- polar-oriented Al0.25Ga0.75N with SiO2 overlayers, Ga atom (bonded to 1 O at 1.90 Å and 3 N at 1.91 to 1.94 Å; bonded to the added O; 1.4 Å into the Al0.25Ga0.75N from the interface at the N face (000-1) of Al0.25Ga0.75N) at an N dangling bond (backed by two Ga and one Al) with O in place of the N (charge 0; 1.1 Å into the Al0.25Ga0.75N from the interface at the N face (000-1) of Al0.25Ga0.75N) in a stack: HSE06 hybrid DFT (remark: one small model of the interface) Ga IAO charge (ground state) 0.95 e
- Al2SiO5-on-GaN heterostructure with (0001) substrate orientation, Ga atom (bonded to 4 N at 1.92 to 1.95 Å; 1.9 Å from the defect's centre; 1.7 Å into the GaN from the interface at the N face (000-1) of GaN) at an N dangling bond (backed by three Ga) (charge 0; spin moment 1 μB; 1.2 Å into the GaN from the interface at the N face (000-1) of GaN) in a stack: HSE06 hybrid DFT (remark: one small model of the interface) Ga IAO charge (ground state) 0.86 e
- amorphous Al2O3 on amorphous In3GaZn2O8, Ga atom (bonded to 4 O at 1.81 to 1.87 Å; 3.4 Å from the defect's centre; 0.2 Å into the amorphous In3GaZn2O8 from the interface) at an O vacancy with added NH (charge +3; spin moment 1 μB; 1.0 Å into the amorphous In3GaZn2O8 from the interface) in a stack: HSE06 hybrid DFT (remark: one small model of the interface; includes a wider rearrangement of the stack; atoms move off their sites) Ga IAO charge (ground state) 1.13 e
- amorphous SiO2 on β-Ga2O3(-201), Ga atom (bonded to 1 H at 1.60 Å and 3 O at 1.81 to 1.88 Å; bonded to the added H; 0.6 Å into the β-Ga2O3 from the interface) at interstitial H (charge -1; 1.1 Å into the β-Ga2O3 from the interface) in a stack: HSE06 hybrid DFT (remark: one small model of the interface; includes a wider rearrangement of the stack; a lower structure may be missing) Ga IAO charge (ground state) 0.98 e